{"compound": "H interstitial near the amorphous HfO2/monolayer WS2 interface", "system": "0.4 Å into the monolayer WS2 from interface 2, bonded to 1 O at charge +1, bonded to 1 Hf at charge -1", "method": "HSE06+D3(BJ)", "remark": "one site in one model", "shortest bond length of the H atom, to Hf, charge state -1 [Å]": 1.928, "partial charge of the hydrogen atom from intrinsic atomic orbitals, charge state -1 [e]": -0.41}